With r2SCAN on HSE06 geometries, we obtain for Tc on Ga's site in beta-Ga2O3 (charge +1, spin 3/2, on the Ga site with 6 O at a mean 2.00 Å, about Cs symmetry) a net spin on all the Ga atoms of 0.07 electrons, a net spin on all the O atoms of 0.56 electrons and a net spin on all the Tc atoms of 2.37 electrons.
Calculations on an Os atom occupying a Ga lattice site (Os<sub>Ga</sub>) in wurtzite gallium(III) nitride (P6<sub>3</sub>mc, No. 186) (0 charge state, S = 1/2, symmetry close to Cs) with HSE06 yield a net spin on all the Ga atoms of 0.10 electrons, a net spin on all the N atoms of 0.27 electrons and a net spin on all the Os atoms of 0.64 electrons.
Calculations on N on P's site next to a vacancy of Ga in zinc-blende GaP (F-43m) (charge -2, spin 1/2, about C1 symmetry) with HSE06 yield a net spin on all the Ga atoms of 0.10 electrons, a net spin on all the N atoms of 0.00 electrons and a net spin on all the P atoms of 0.89 electrons.
With HSE06, we obtain for Tc on Ga's site in InGaZnO4 (P2/m) (Ga and Zn ordered in rows, charge 0, spin 2, about Cs symmetry) a net spin on all the Ga atoms of 0.03 electrons, a net spin on all the In atoms of 0.01 electrons, a net spin on all the O atoms of 0.68 electrons, a net spin on all the Tc atoms of 3.22 electrons and a net spin on all the Zn atoms of 0.05 electrons.
Calculations on a Ga atom occupying a Mg lattice site (Ga<sub>Mg</sub>) in B1 magnesia (charge state 0, S = 1/2, approximately O<sub>h</sub> symmetry) with r2SCAN on HSE06 geometries (remark: this charge is never the stable one) yield a net spin on all the Ga atoms of 0.38 electrons, a net spin on all the Mg atoms of 0.11 electrons and a net spin on all the O atoms of 0.52 electrons.